Simulation summary

We ran r²SCAN on Ti8Bi2Te (C2/m, no. 12) and found that its bulk modulus K is 101 GPa.